First-principles data

Task: estimate the rev-vdW-DF2 result for dissociation of adsorbed Ti(CH₃)Cl into adsorbed TiCl and CH₃ on Si/Ti-terminated C54-TiSi₂(131) (axis setting a < b < c) (remark: the surface itself rearranges).
Answer: Ti-C bond length in the transition state (breaking bond) 3.85 Å, magnitude of the TS imaginary frequency with the slab atoms held fixed 27 1/cm, net adsorbate charge at the transition state from Bader analysis 0.02 e and zero-point energy correction to the forward activation energy -0.03 eV